ordered SrBr0.75Cl1.25 in Pm
functional: WC
remark: doubtful: it includes the strain energy of another functional's geometry
SrBr2–SrCl2 mixing energy (Pnma endmembers as reference): 8.007 meV atom⁻¹